DFT results

The (11-20) face of InMg2N in R-3m (slab thickness = 9.6 Å) was studied in r2SCAN, where its density of states within about 0.2 eV of the Fermi energy equals 0.253 states/eV per atom.
Within HSE06, the (110) surface of Co2CuAl3 in P4/mmm (6.0 Å film) (remark: doubtful: it includes the strain energy of another functional's geometry) is found to have a surface energy γ of 1.36 J m⁻².
Cl substituting for O (3-fold site) in a sheet of MnTeMoO6 (1 in 24) was studied in HSE03 (remark: not the ground state; doubtful), where its E_vac − E_VBM equals 6.06 eV.
Neutral Ag_Rh in AgBa8Rh3 in R-3m (supercell size: 24 atoms) was studied in r2SCAN+SOC, where its density of states within about 0.4 eV of the Fermi energy equals 0.631 states/eV per atom.
Al2Co2NiPt in P4mm was studied in PBEsol, where its single-crystal elastic constant C13 equals 181.2 GPa, its single-crystal elastic constant C33 equals 245.4 GPa, its single-crystal elastic constant C44 equals 152.1 GPa, its highest spin magnetic moment among all atomic sites equals 1.230 μ_B, its Poisson's ratio (Voigt–Reuss–Hill average) equals 0.300 and its vL (polycrystal) equals 5.766 km/s.
The (110) surface of MnAgZn in P4/nmm (3.9 Å film) was studied in LDA, where its work function Φ equals 4.69 eV.
The (10-10) face of Co3SiTa2 in P6_3/mmc (slab thickness = 8.3 Å) was studied in r2SCAN+rVV10, where its density of states within about 0.2 eV of the Fermi energy equals 1.009 states/eV per atom.
Within r2SCAN, neutral Mo_Te (next to 1 Mo and 2 W) in a sheet of MoS4Te2W2 (supercell size: 27 atoms) (remark: doubtful) is found to have an E_vac − E_VBM of 4.23 eV.
Within HISS, Ge13Sn in P1 is found to have a density of states within about 0.4 eV of the Fermi energy of 0.004 states/eV per atom.
Within HISS, the (110) face of Fe4Pt in I4/m (slab thickness = 9.2 Å) is found to have a density of states within about 0.2 eV of the Fermi energy of 0.233 states/eV per atom, an electron spin polarization in an energy window around EF of 5.47 % and a highest spin magnetic moment among all atomic sites of 3.366 μ_B.
O substituting for S (site 2 of 2) in BaHf4S8 in R-3m (1 in 16) was studied in vdW-DF-cx, where its density of states within about 0.4 eV of the Fermi energy equals 0.339 states/eV per atom.
Within rev-vdW-DF2, Mn2RhSe8V in P-1 is found to have an average distance from V to its 6 nearest neighbors of 2.492 Å.
Al substituting for Si in HfRh4Zn2Si in P4/mmm (1 in 4) was studied in r2SCAN, where its a-axis lattice constant equals 4.222 Å, its unit-cell parameter c equals 6.268 Å, its average distance from the dopant site to its 8 nearest neighbors equals 2.612 Å and its change in average atomic volume equals 0.374 %.
Within WC, the (111) face of Li2PtH6 (lithium hexahydridoplatinate(IV)) in Fm-3m (slab thickness = 15.3 Å) is found to have an E_vac − E_VBM of 6.31 eV.
Ir3MgZr2 in P4/mmm was studied in r2SCAN, where its density of states within about 0.2 eV of the Fermi energy equals 0.476 states/eV per atom.
Mn_Mg in Gd3MgO in R-3m (substitution level 1/6) was studied in r2SCAN, where its density of states within about 0.4 eV of the Fermi energy equals 0.783 states/eV per atom, its electron spin polarization in an energy window around EF equals -1.96 %, its total spin moment per cell equals 3.746 μ_B and its highest spin magnetic moment among all atomic sites equals 7.144 μ_B.
Te_P (next to 6 Ru and 3 Ti) in PRuTi in P31m (substitution level 1/9) was studied in r2SCAN, where its substitutional energy equals 2.88 eV.
Ge substituting for Si in K2SiP2 in Ibam (1 in 6) was studied in HSE06 (remark: doubtful: it includes the strain energy of another functional's geometry), where its substitutional energy equals 0.61 eV.
C_N (site 2 of 3) in As2In6N3P in Cm (substitution level 1/9) was studied in SevenNet-0 (machine-learned potential), where its substitutional energy equals 1.62 eV.
Within PBEsol, HfN2Sc in R-3m is found to have a single-crystal elastic constant C13 of 131.1 GPa, a single-crystal elastic constant C33 of 464.7 GPa, a single-crystal elastic constant C44 of 192.9 GPa, a Poisson's ratio (Voigt–Reuss–Hill average) of 0.199, a vL (polycrystal) of 7.278 km/s and an aggregate shear-wave velocity VS of 4.464 km/s.
The (010) face of AlSi2Zr2 in C2/c (slab thickness = 7.8 Å) was studied in HSE06, where its density of states within about 0.2 eV of the Fermi energy equals 0.386 states/eV per atom.
The (010) surface of OsTe2 in Pnnm (6.4 Å film) was studied in PBEsol, where its E_vac − E_VBM equals 4.81 eV.
A neutral Ca vacancy (12-fold site) in Ca3Pt2Ga9 in C2/m (28-atom cell) was studied in HSE06, where its density of states within about 0.4 eV of the Fermi energy equals 0.258 states/eV per atom.
Within PBEsol, Ge4NiPd3Pt4 in I-42m is found to have a calculated band gap of 0.00 eV.